* Sb2 Se1 Te2 (R-3m), isolated sheet, 1 ML: PBE+D3(BJ) cleaving energy 0.5 J/m²
* Bi2Sb2Se3Te3 (Cm), sheet, 2 layers: PBE+D3(BJ) cleaving energy 0.4 J/m²
* Hg1 Pb1 Te2 (R3m), isolated sheet, layer count 3: r2SCAN+D3(BJ) cleaving energy 0.3 J/m²
* monoclinic gallium(II) telluride, isolated sheet, 1 ML: PBE+D3(BJ) cleaving energy 0.5 J/m²
* ordered WS1.5Se0.5 (Cm), isolated sheet, 1 ML: r2SCAN+rVV10 (remark: doubtful: it includes the strain energy of another functional's geometry) cleaving energy 0.3 J/m²
* HfZrS4 (P2/m), sheet, 1 layer: MACE-MPA-0+D3(BJ) (machine-learned potential) cleaving energy 0.4 J/m²
* zinc diiodide (P4_2/nmc), isolated sheet, layer count 2: LDA cleaving energy 0.2 J/m²
* tungstenite (tungsten disulphide) (P6_3/mmc), isolated sheet, layer count 3: LDA cleaving energy 0.3 J/m²
* Bi4Se5Te (C2/m), sheet, 1 layer: PET-OMat-S+D3(BJ) (machine-learned potential) cleaving energy 0.3 J/m²
* Nb1 S1 Se1 (P-3m1), isolated sheet, layer count 4: PBE+D3(BJ) cleaving energy 0.6 J/m²
* Sb2 Se2 Te1 (R3m), isolated sheet, layer count 2: PBE+D3(BJ) cleaving energy 0.5 J/m²
* zirconium silicon telluride (P4/nmm), isolated sheet, layer count 2: r2SCAN+D3(BJ) cleaving energy 0.5 J/m²